Calculated properties

Task: estimate the r2SCAN-D4/SMD//B3LYP-D4 with no outer waters result for the aqueous conversion of [Cd(C3H2O4)2(H2O)3]²⁻ (octahedral, singlet, ligand bound by 3 carboxyl O) to [Cd(C3H2O4)2(H2O)2]²⁻ (trigonal bipyramidal, singlet, ligand bound by 3 carboxyl O) (balanced by liquid water; ligand, in any protonation state: malonate) (remark: not checked against measurements).
Answer: standard Gibbs energy change at 25 °C 4.1 kJ mol⁻¹

Task: estimate the transition-state theory on r2SCAN+rVV10 with PBEsol's prefactor result for a single Sn adatom at a close-packed step on the Ta(110) surface (remark: this method missed its lab check on barriers; the program warned about an electronic state; the slab's magnetism may be an artefact).
Answer: terrace hopping rate per path at 25 °C 9.9e+07 s⁻¹, terrace hopping rate per path at 100 °C 6.7e+08 s⁻¹, terrace hopping rate per path at 250 °C 6e+09 s⁻¹ and terrace hopping rate per path at 400 °C 2e+10 s⁻¹

Task: estimate the ωB97M-V//ωB97X-D3(BJ) (ωB97X-V for some structures) result for the gas-phase oxidative addition Ru(cymene) + H2S → RuH(cymene)(SH) (cymene: p-cymene).
Answer: κ_Eckart at 100 °C for the highest TS on the triplet path 1, κ_Eckart at 200 °C for the highest TS on the triplet path 1, κ_Eckart at 300 °C for the highest TS on the triplet path 1 and κ_Eckart at 400 °C for the highest TS on the triplet path 1

Task: estimate the r2SCAN with semicore states result for an O atom (bonded to 3 Ga at 1.86 to 1.87 Å) in amorphous GaZnO_x (Ga/Zn = 2/1) (defect-free quenched configuration #3) (remark: such values missed their lab check; a learned potential made the glass).
Answer: nuclear quadrupole coupling constant C_Q of ¹⁷O 5.00 MHz

Task: estimate the r2SCAN meta-GGA result for a freestanding 0.68-nm-thick (112)-oriented thin film of NbAs (#109) (6-atomic-layer slab, asymmetric termination, ordered N adsorption on the Nb-terminated top side at a coverage of 3.2 × 10¹⁴ atoms/cm²) (remark: magnetic here, unlike the bulk, perhaps spuriously).
Answer: vertical distance of nitrogen above the slab's uppermost atom 1.17 Å and d_min(N_ads–Nb) 1.89 Å

Q: What does HSE06 on r2SCAN geometries give for an In atom (neighbours O at 2.11, 2.19, 2.24, 2.39 and 2.45 Å; H at 1.77 Å; nearest metal In at 3.30 Å; 1.77 Å from the defect) at an O vacancy holding two H (charge 0; as two H on metals; the missing O was bonded to 2 In and 1 Zn; nearest metals Zn at 1.9 Å, In at 2.2 Å, In at 2.4 Å, Zn at 3.2 Å and In at 3.4 Å) in amorphous InZnO_x (In/Zn = 5/1) (remark: such values missed their lab check, which had only other elements; a learned potential made the glass; the structure isn't a minimum in HSE06)?
A: The ¹¹⁵In C_Q is -421 MHz and the η_Q is 0.15.

Task: estimate the r2SCAN meta-GGA result for a Ga atom (bonded to 5 O; 2.77 Å from the defect) at interstitial H (charge +1; as a hydroxyl; nearest metals Ga at 2.4 Å, Ga at 2.4 Å, Ga at 2.8 Å, Zn at 3.0 Å and Ga at 3.1 Å) in In-Ga-Zn oxide (amorphous, 1:4:1 metal atomic ratio) (remark: such values missed their lab check; a learned potential made the glass).
Answer: quadrupole interaction constant C_Q of the ⁷¹Ga nucleus 17.9 MHz and η_Q 0.25

Q: What does DD-r2SCAN give for a complex of a N vacancy and a C substitutional on N (VN–CN) in sinoite (Si2N2O) (ground-state structure at each charge state q) (remark: the pair may not be bound; not checked against measurements)?
A: The minimum eigenvalue of the elastic dipole tensor P(q = -2), electron chemical potential at the VBM (positive for a defect that expands the host) is -9.7 eV, the intermediate principal component of the defect elastic dipole in charge state -2, Fermi energy at the valence-band maximum, positive for a defect that expands the host is 8.9 eV and the P_max(q = -2, E_F = E_VBM), largest eigenvalue of the elastic dipole tensor (positive = expansion) is 26.7 eV.

Task: estimate the r2SCAN meta-GGA result for a Ga atom (bonded to 4 O; 3.92 Å from the defect) at an O vacancy (charge +2; the missing O was bonded to 1 In, 1 Ga and 2 Zn; nearest metals Zn at 1.5 Å, Ga at 2.3 Å, In at 2.4 Å, Ga at 3.2 Å and Zn at 3.3 Å) in InGaZnO4 (amorphous, low density, 5.53 g/cm³) (remark: such values missed their lab check; a learned potential made the glass; the sign means little, as η is near 1).
Answer: quadrupole interaction constant C_Q of the ⁷¹Ga nucleus 13.8 MHz and η_Q 1

Task: estimate the harmonic transition-state theory on RPBE//rev-vdW-DF2 result for the reaction Al(iPr-amd)(C2H5)* → Al(C2H5)* + iPr-amd* on Al/Cu-terminated η2-CuAl(001) (axes b < c < a) (iPr-amd: N,N'-diisopropylacetamidinate) (remark: a much lower path may exist).
Answer: 200 °C forward rate constant, log10(k/s⁻¹) 4.8, 300 °C forward rate constant, log10(k/s⁻¹) 6.6, 400 °C forward rate constant, log10(k/s⁻¹) 7.8 and log10(k_rev/s⁻¹) at 300 °C, per site at unit coverages 1.3

Q: What does r2SCAN-D4/SMD//B3LYP-D4 give for Si–Si bond scission in SiH(SiH3)(OH)-SiH3 (Si cluster model) by aqueous F⁻ in the presence of NH4⁺ (3 additional explicit water molecules, 1 M preassociated etchant, associative pathway) (remark: this method missed its lab check)?
A: The ΔG‡ at 25 °C (maximum rise in G from the reactants or any prior minimum) is 63.9 kJ mol⁻¹ and the log10 of the Eyring rate constant per bond (s⁻¹) at 25 °C and 1 M preassociated etchant is 1.6.

Task: estimate the r2SCAN+rVV10 result for polar orthorhombic (Pca21) ZrO2 with Ba on 3.12% of the cation sites and Mo on 3.12% of the cation sites (stress-free, one quasi-random Zr30BaMoO64 cell, single domain, axis 1 the long one and 3 along the polarization as counted from fluorite).
Answer: clamped-ion contribution to the piezoelectric constant e33 0.65 C m⁻², internal-strain term of e33 -2.88 C m⁻² and C33 (clamped-ion) 414 GPa